## Ag (Fm-3m), +0.75% biaxial strain in the (111) plane
SCC-DFTB (tight binding) results
calculated electronic band gap: 0.00 eV
lab value: unstrained Ag (Fm-3m): band gap 0 eV (a metal, no gap)

## Sr2PtCu (P63/mmc), +3% biaxial strain in the (0001) plane
HSE06 hybrid DFT results
calculated electronic band gap: 0.00 eV

## HfSSe, sheet
DFT-LDA results
calculated electronic band gap: 0.77 eV

## Ba$_2$IrNiZn$_6$ (R$\bar{3}$m)
DFT-LDA results
calculated electronic band gap: 0.00 eV

## C12H4Br4Se2S4 (P-1)
r2SCAN+rVV10 results
remark: doubtful: the gap is so narrow that the bands may be crossed or inverted
calculated electronic band gap: 0.10 eV

## Na$_2$ZnSiS$_4$ (I$\bar{4}$), at 2 GPa
TASK results
calculated electronic band gap: 5.17 eV

## ferruccite (NaBF$_4$), +2.4% uniaxial strain along [001]
DFT (PBEsol) results
calculated electronic band gap: 7.90 eV

## LaNiO$_3$ (P4/mbm)
HSE06 hybrid DFT results
calculated electronic band gap: 0.00 eV
lab value: LaNiO3 (phase not stated): band gap 0 eV (metallic, no gap)

## C$_{12}$H$_{12}$N$_2$Te$_2$ (P$\bar{1}$)
r2SCAN+rVV10+SOC results
calculated electronic band gap: 1.54 eV

## ordered Ga$_{0.5}$In$_{0.5}$B$_3$N$_4$ (Pmm2), at 1 GPa
HSE06 hybrid DFT results
calculated electronic band gap: 1.78 eV

## InScBi (P4/nmm), on the lattice of MgScBi
DFT-LDA results
calculated electronic band gap: 0.00 eV

## ZrPt$_2$Si$_2$ (I4/mmm), on the lattice of ZrNi2Si2
HSE06 hybrid DFT results
calculated electronic band gap: 0.00 eV